Computed values

compound & symmetry & case & method & remark & net magnetic moment [μB/atom] \\
\hline
VAu5As & P4/mmm & - & HSE12 & not the ground state; doubtful: the cell isn't fully relaxed & 0.48 \\
tetragonal MnIr & P4/mmm & - & HSE06 & - & 0.00 \\
hexagonal Mn$_{3}$O & P6$_{3}$22 & - & HSE06 & not the ground state & 2.50 \\
monoclinic MnAg$_{3}$F$_{7}$ & Cm & - & HSE06 & - & 0.27 \\
orthorhombic ordered FeCl$_{0.5}$I$_{2.5}$ & Amm2 & - & HSE06 & - & 1.00 \\
FePt4Ni4 & I4/mmm & - & r²SCAN & - & 0.88 \\
tetragonal SnNiCo$_{2}$ & P4/mmm & - & PBEsol+SOC & - & 0.53 \\
rhombohedral Cu$_{2}$MnTeO$_{6}$ & R3 & (0001) plane strained biaxially by -0.75% & HSE06 & - & 0.30 \\